Calculated properties

amorphous Al₂O₃ with 7.2 F atoms/nm², surface Al atom (bonded to F and 3 O; 1.6 Å below the adsorbate-free surface's top heavy atom) beside intact adsorbed HCl, surface coverage 0.90 nm⁻² | HSE06 ΔSCF on r2SCAN+rVV10 geometries (remark: its lab check passed, but had no case like this; one small patch, and a learned potential made the glass; the surface is metastable, as it has a lower form; a bond of the surface opens) | core-level Al 2p3/2 binding-energy shift (relative to the substrate's own line) -0.15 eV